CuMg3PdY3Zn (P-6)
functional: r2SCAN
TCR at 300 K: 0.35 % per K
77 K resistivity: 7.3 micro-ohm cm
electrical resistivity ρ at 300 K of a 8 nm wire oriented along the most favourable of the three axes: 31 micro-ohm cm
current-weighted carrier mean free path ℓ (300 K): 4.6 nm
Drude relaxation time at 300 K: 9.0 fs
carrier thermal conductivity at 300 K according to the Wiedemann–Franz law: 19 W/m·K